Calculated properties

| Crystal | System | Method | Remark | Result |
|---|---|---|---|---|
| the reaction HfHNF* → HfNF* + H* on Hf/N-terminated HfN(100) | - | RPBE//rev-vdW-DF2 | - | activation barrier relative to the adsorbed reactant 0.99 eV |
| N2H4(ads) → NH2NH(ads) + H(ads) on Ru(0001) at a CH3 precoverage of 5.9 nm⁻² | 1.02 nm² cell | RPBE//rev-vdW-DF2 | - | activation barrier relative to the adsorbed reactant 0.83 eV; reverse activation barrier from the separately adsorbed products 1.41 eV; ETS(covered) − ETS(clean), both relative to the gas phase 0.41 eV |
| CH3CH2I* → CH2CH2I* + H* on Rh(111) precovered with 6.0 Cl/nm² | 1.01 nm² cell | optB88-vdW//rev-vdW-DF2 | the same calculation in rev-vdW-DF2 missed its lab check on clean surfaces' barriers | activation barrier relative to the adsorbed reactant 1.25 eV; reverse activation barrier from the separately adsorbed products 0.55 eV; ETS(covered) − ETS(clean), both relative to the gas phase 1.25 eV |
| reaction Al(MeCp)Cl* → AlCl* + (MeCp)* on Al-terminated D023-ZrAl3(110) | - | rev-vdW-DF2 | this method missed its lab check | activation barrier relative to the adsorbed reactant 0.44 eV |
| reaction MoHCp2* → MoH(Cp)* + (Cp)* on Mo(111) | - | RPBE//rev-vdW-DF2 | an adsorbate's ring lies on the surface, and has nearly left its metal | activation barrier relative to the adsorbed reactant 0.42 eV |
| the reaction Ru(tmm)(CO)3* → Ru(tmm)(CO)2* + CO* on Al-terminated RuAl(100) precovered with 14.9 Al per nm² | 1.61 nm² cell, tmm: trimethylenemethane | r2SCAN+rVV10//rev-vdW-DF2 | the same calculation in rev-vdW-DF2 missed its lab check on clean surfaces' barriers; the surface itself rearranges; an adsorbed state may be short-lived; the saddle has no imaginary mode on a rigid slab; the layer is metastable | activation barrier relative to the adsorbed reactant 0.09 eV |
| reaction Si2H6* → 2 SiH3* on Ir(111) precovered with 2.5 Me-amd per nm² | 1.61 nm² cell, Me-amd: N,N'-dimethylacetamidinate | r2SCAN+rVV10//rev-vdW-DF2 | the same calculation in rev-vdW-DF2 missed its lab check on clean surfaces' barriers; it may split as it lands; the path may rise further; only an estimate, as no saddle converged | activation barrier relative to the adsorbed reactant 0.46 eV |
| reaction Cu(P(CH3)3)(acac)* → Cu(P(CH3)3)* + acac* on Al-terminated θ-CuAl2(001) precovered with 15.9 Al per nm² | 1.83 nm² cell, acac: acetylacetonate | optB88-vdW//rev-vdW-DF2 | the same calculation in rev-vdW-DF2 missed its lab check on clean surfaces' barriers; an adsorbed state may be short-lived; the saddle has no imaginary mode on a rigid slab | activation barrier relative to the adsorbed reactant 0.02 eV |
| splitting of adsorbed BH2N(C(CH3)(NCH3))(CH3) into surface-bound BH2 and N,N'-dimethylacetamidinate fragments on the (0001) face of cobalt | Me-amd: N,N'-dimethylacetamidinate | RPBE//rev-vdW-DF2 | a lower, chelated state may have been missed | activation barrier relative to the adsorbed reactant 0.85 eV |
| MoSi2(110) surface step SiHBr(a) → SiBr(a) + H(a) (tetragonal phase, Mo/Si-terminated) | - | RPBE//rev-vdW-DF2 | only an estimate, as no saddle converged | activation barrier relative to the adsorbed reactant 0.69 eV |
| reaction Co(acac)3* → Co(CH3C(O)CHC(CH2)O)(acac)2* + H* on Si-terminated CoSi2(111) precovered with 6.1 H per nm² | 1.49 nm² cell, acac: acetylacetonate | RPBE//rev-vdW-DF2 | the reactant is unbound in this method, so this means little | activation barrier relative to the adsorbed reactant 0.79 eV |
| the reaction CH3CH(CH3)NH2* → CH3CH(CH2)NH2* + H* on Al-terminated NiAl(100) | - | RPBE//rev-vdW-DF2 | - | activation barrier relative to the adsorbed reactant 1.23 eV; ETS relative to the gas-phase reactant 0.41 eV |